First-principles data

Formula	Symmetry	Case	Method	Remark	Surface energy per unit area [J/m2]
chalcopyrite copper indium diselenide	-	(110)-oriented surface, 4.1 Å film	r2SCAN	doubtful: it includes the strain energy of another functional's geometry	0.36
MgBe₃O₄	P3m1	(11-20)-oriented surface, 5.7 Å film	PBE	-	0.60